Calculated properties

We ran GFN1-xTB (tight binding) on wurtzite CSi (initialized in the wurtzite phase) and found that its relative total energy (R3m phase taken as zero) is 27.74 meV per atom.